We ran r²SCAN on substitutional W on the Co site (WCo) in CoPdO2 delafossite (25% W-doped) and found that its near-Fermi-level density of states (DOS, window half-width ≈ 0.4 eV) is 0.536 states/eV per atom.